crystal & case & theory & remark & forward activation barrier from the adsorbed reactant [eV] \\
\hline
MoO$_{2}$Cl$_{2}$* → MoO$_{2}$Cl* + Cl* on Mo(321) precovered with 7.2 CO/nm² & 1.11 nm² of surface per periodic cell & optB88-vdW//rev-vdW-DF2 & the same calculation in rev-vdW-DF2 missed its lab check on clean surfaces' barriers; the layer rearranges into a higher form than its reference, and a lower one may exist; it may split as it lands; the barrier may be too high, as the path starts above the reactants' lowest state; the surface itself rearranges & 0.73 \\